Task: estimate the r²SCAN+D3(BJ) result for C6H10O3 (P3_2, No. 145) (at 4 GPa).
Answer: lowest zone-centre optic mode frequency (negative when imaginary) 49.33 cm^-1

Q: What does r2SCAN give for F6GaH6InN2 (Cm, No. 8) (+1% biaxial strain in the (001) plane)?
A: The cell volume per atom is 10.0 Å³/atom.

Q: What does r2SCAN give for the V-Pd-Cu compound V3PdCu (I4mm, No. 107) (-1.5% biaxial strain in the (001) plane)?
A: The a-axis lattice constant is 2.977 Å, the unit-cell parameter c is 14.76 Å, the calculated density is 8.200 g/cm^3, the average nearest-neighbor distance ⟨d_NN⟩ is 2.552 Å, the shortest V–neighbor distance in the first coordination shell is 2.525 Å and the longest V bond length in the first coordination shell is 3.115 Å.

Task: estimate the PET-OMat-S (machine-learned potential) result for the Nb-Ni compound Nb7Ni (R-3m, No. 166) (+1% uniaxial strain along [11-20], other dimensions held).
Answer: strain energy 1.164 meV atom⁻¹ and uniaxial stress (tension positive) 2.100 GPa